First-principles data

gas-phase ion-pair formation e⁻ + AlCl2(OPh) → AlCl(OPh)⁺ + Cl⁻ + e⁻ | CCSD(T)//ωB97X-D3(BJ) (remark: not checked against measurements) | Eth (thermochemical, 0 K) 8.92 eV
Ir(acac)(CO)2(ads) → Ir(CO)2(ads) + acac(ads) on Ir(211) at a precoverage of 4.4 Al nm⁻², 1.82 nm² cell, acac: acetylacetonate | optB88-vdW//rev-vdW-DF2 (remark: the same calculation in rev-vdW-DF2 missed its lab check on clean surfaces' barriers; an adsorbed state may be short-lived; no saddle, as the path falls straight to the products) | energy of the highest point on the proposed path relative to the adsorbed reactant 0.10 eV
perovskite SrTiO3/CaTiO3 (110) superlattice, 3 and 1 cation planes in turn, stress-free, space group Pnc2, pseudocubic axes a ≤ b | PBEsol (remark: the same calculation in PBEsol on the r2SCAN+rVV10 structure missed its lab check) | high-frequency dielectric constant along a 6.18 | b-axis optical permittivity 6.18 | c-axis electronic dielectric constant 5.84
CH3OH adsorbed on Ru(0001) precovered with 1.3 cod per nm², 1.59 nm² cell, cod: 1,5-cyclooctadiene | rev-vdW-DF2 (remark: this method missed its lab check on clean surfaces; the clean surface's cell may differ in width) | ΔE_ads relative to the clean surface (positive = weaker adsorption) 0.15 eV
non-crystalline In-Ga oxide of metal composition In:Ga = 3:1, O vacancy with one H 3.9 Å away (charge 0; as H on metal; the missing O was bonded to 1 In and 2 Ga; the metals nearest to the vacant site are Ga at 1.4 Å, In at 2.2 Å, In at 2.5 Å, In at 2.6 Å and In at 3.6 Å) | HSE06 (remark: not checked against measurements; a learned potential made the glass) | energy of charge state q minus the mean energy of states q−1 and q+1 (q is never stable when positive) 1.41 eV
Na/θ-TaN(0001) (single adatom, clean Ta-terminated surface) | rev-vdW-DF2 | shortest distance to an Ta atom at the transition state of the lowest-barrier hop 3.17 Å | Δz from the clean surface's topmost atom, at the saddle point of the hop with the lowest activation energy 2.83 Å | Bader charge at the saddle point of the lowest-barrier hop 0.77 e | magnitude of the Hirshfeld atomic spin population N↑ − N↓ of the adatom at the easiest hop's saddle point 0.00 μB
gaseous Ru(tBu-dad), name: (1,4-di-tert-butyl-1,4-diazabutadiene)ruthenium | G0W0@ωB97X-D3(BJ)//ωB97X-D3(BJ) (remark: not checked against measurements; a ground state's spin is unsure) | binding energy of occupied level 31, counted from the highest, with levels of like energy grouped 22.3 eV | binding energy of occupied level 32, counted from the highest, with levels of like energy grouped 23.9 eV | binding energy of occupied level 33, counted from the highest, with levels of like energy grouped 25.0 eV | binding energy of occupied level 34, counted from the highest, with levels of like energy grouped 27.0 eV | binding energy of occupied level 35, counted from the highest, with levels of like energy grouped 27.5 eV | binding energy of occupied level 36, counted from the highest, with levels of like energy grouped 27.7 eV
pristine GaN (10-10) facet, C atom (in CH3AlCl; bonded to 3 H and Al) of reacted AlMe2Cl (split into CH3AlCl (on Ga and N) and CH3 (on Ga)), 1.01 nm⁻² coverage | HSE06 ΔSCF on r2SCAN+rVV10 geometries (remark: not checked against measurements; other products may be lower) | shift in C 1s binding energy from that of C bonded to 3 H and Al in gas-phase dimethylaluminum chloride (DMAC) -1.54 eV
magnesium replacing nickel at a Σ9 (221)/[1-10] symmetrical tilt grain boundary in NiAl with the CsCl structure, 1.35 solute atoms/nm² | LAK + Landauer transport (remark: the same calculation in r2SCAN missed its lab check on pure metals' clean boundaries; a lower structure may exist; may not be converged) | solute contribution to the specific grain boundary resistance -0.060 fΩ m² | Sharvin-corrected specific resistance 1.12 fΩ m² | average reflection probability R 54.3 % | areal Landauer conductance 0.4841 ×10¹⁵ S/m²
Al2Se3 monolayer (α-In2Se3 prototype), relaxed from a polar starting structure with the fourfold-coordinated metal at the bottom and the sixfold-coordinated one on top | HSE06 on r2SCAN+rVV10 geometries (remark: not checked against measurements) | computed Eg 2.4 eV
reaction Mo((CH3)3CN)2(N(CH3)2)2* → Mo((CH3)3CN)(N(CH3)2)2* + (CH3)3CN* on Mo(321) precovered with 9.0 NH per nm², simulation cell of 1.67 nm² in the surface plane | RPBE//rev-vdW-DF2 (remark: the barrier may be far too high, as the path may not begin at the reactant's lowest pose; the layer rearranges into a higher form than its reference, and a lower one may exist; the search may have missed a lower arrangement of the layer; DFT didn't follow the whole path; the clean surface's value is doubtful) | difference in gas-referenced transition-state energy between the covered and clean surfaces (covered − clean) 4.19 eV
aqueous Al(OH)2(H2O)-NH2 + OH⁻ reaction (Al–N cleavage, AlN cluster model), microsolvated by 3 additional H2O, c(etchant) = 1 mol/L, bond hydrolysis | LC-ωPBE-D3(BJ)/SMD//B3LYP-D4 (remark: this method missed its lab check; includes the metal's uptake of water; the metal may hold too few waters) | G_rel of the reactant complex (RC) at 25 °C, with the infinitely separated reactants set to zero -8.4 kJ/mol | Gibbs energy of the activated complex for aluminum–nitrogen bond rupture minus that of the isolated reactants at 25 °C -2.3 kJ/mol | relative Gibbs energy of the post-reaction complex (25 °C, separated reactants as zero) -18.6 kJ/mol
protonolysis reaction SiHCl3(g) + CH3CH(CH3)OH(g) → SiHCl2OCH(CH3)2(g) + HCl(g) | ωB97M-V//ωB97X-D3(BJ) | ΔGr at 1 bar and 100 °C -18.7 kJ/mol | ΔGr at 1 bar and 200 °C -14.8 kJ/mol | ΔGr at 1 bar and 300 °C -10.9 kJ/mol | ΔGr at 1 bar and 400 °C -6.9 kJ/mol
Ta3N5 (Cmcm), P on N's site, on the 8f site with 4 Ta neighbours at a mean 2.12 Å | DD-RSH-CAM | (4+/2+) transition level above the valence band 1.85 eV | (4+/2+) transition level below the conduction band 0.46 eV | (2+/0) transition level above the valence band 1.92 eV | (2+/0) transition level below the conduction band 0.39 eV
bare (0001) surface of α-Al2O3, band of the antisymmetric deformation of CH3 bonded to Si (the higher in wavenumber of 2 such; one mode per cell) at the reacting site after the step SiMe3Cl → SiMe3* + Cl*, lateral cell size 1.4 nm² | rev-vdW-DF2 (remark: not checked against measurements; other bonds also changed, which the equation doesn't show; the product may have lower forms) | per-cell infrared absorption intensity for light polarized normal to the surface 1.5 km/mol
P at the coincidence interface of Rh(111) with two sheets of graphene, one solute atom per 0.81 nm², matched at 13:16 surface cells, rotated by 13.9°, graphene strained by -1.6% and -1.6% | RPBE+D4 (remark: not checked against measurements; an idealized interface, with no sites tried inside the graphene; its dispersion energy is unsure; its electronic state is unsure) | lowest segregation energy, referenced to a substitutional site in bulk Rh (negative values favour segregation) -1.20 eV
CuCl2(001), reaction Cu(NMe2)2* → Cu vacancy + Cu(NMe2)2(g) at a top Cu atom (originally bonded to 4 Cl), 1.67 nm² cell | rev-vdW-DF2//r2SCAN+rVV10 (remark: not checked against measurements; a lower magnetic state may exist; a state may be metastable; another spin state is close in energy; its electronic state is in doubt) | desorption energy (E_des) of the etch product 2.31 eV
In-Ga-Zn oxide (amorphous, 1:2:1 metal atomic ratio), O atom (bonded to 1 In and 2 Ga; 3.08 Å from the defect) at an O vacancy (charge +2; the missing O was bonded to 1 In, 1 Ga and 1 Zn; nearest metals In at 2.1 Å, Zn at 2.3 Å, Ga at 2.6 Å, Ga at 3.7 Å and Ga at 3.9 Å) | LAK on r2SCAN geometries (remark: such values missed their lab check; a learned potential made the glass) | ¹⁷O C_Q 4.52 MHz
diamond-cubic Ge, complex of the oxygen interstitial and a substitutional sulfur dopant, at the measured lattice, charge +1, Cs symmetry, local vibrational mode: the 2nd highest of 3 | PBEsol (remark: the cell may be too small) | vibrational wavenumber in the harmonic approximation using a cell with 64 sites and a single k point 432 cm-1
a free-standing (101) film of 4 cation layers cut from anatase (I41/amd) TiO2, 2×1 cell, with 1 × (3 O replaced by 2 N) on each face per 39 Å² cell | LDA on r2SCAN+rVV10 geometries (remark: not checked against measurements; these methods wrongly put other TiO2 phases below rutile) | relative energy with respect to bulk rutile (P42/mnm) and isolated NH3 and H2O molecules at 0 K 824.1 meV per cation | bulk transformation energy from rutile (P42/mnm) to the polymorph from which the slab was cut -35.8 meV per cation
monoclinic ZrO2 (P21/c), Ge on Zr's site next to interstitial O, charge +1, spin 1/2, about C1 symmetry | PBEsol on HSE06 geometries | net spin magnetization summed over all Ge sites 0.00 electrons | net spin magnetization summed over all O sites 1.01 electrons | net spin magnetization summed over all Zr sites 0.00 electrons
interfacial P at coincident Ru(0001)/TiN(001), interfacial solute density of one atom per 1.01 nm², 16:11 surface cells in coincidence at 4.3°, TiN side strained by 3.1% and -0.2% | PBEsol (remark: the same calculation in r2SCAN missed its lab check; an idealized interface, with no sites tried inside the TiN) | Rice-Wang change in cleavage work per impurity atom (negative when embrittling), impurity left on the Ru side of the cleaved interface -0.42 eV
first transition state in the aqueous cleavage of the Si-O bond of Si(OH)3-OPO(OH)2 (a cluster model of phosphosilicate glass) by HF2⁻ with NH4⁺, 3 further explicit waters, etchant at 1 mol/L, its parts already together, associative path; at this point: Si-F forms and 2 H transfers | B3LYP-D4/C-PCM | length of the Si–O bond to the leaving group 1.654 Å | magnitude of the unstable-mode frequency 187 cm-1 | Si-F distance (forming bond) 2.214 Å | angle between the forming bond and the leaving-group bond 84 deg
α-cristobalite SiO2(101) surface with 4.9 single silanol groups per nm², band of the torsion of OH bonded to Si (one mode per cell) at the reacting site after the step O-H* + Mo(NMe2)4 → O-Mo(NMe2)3* + HNMe2, lateral cell size 1.6 nm² | r2SCAN+rVV10 (remark: such values missed their lab check in r2SCAN+rVV10; the product may have lower forms) | harmonic frequency 865 cm-1 | harmonic frequency of the deuterated isotopologue (D replacing H) 630 cm-1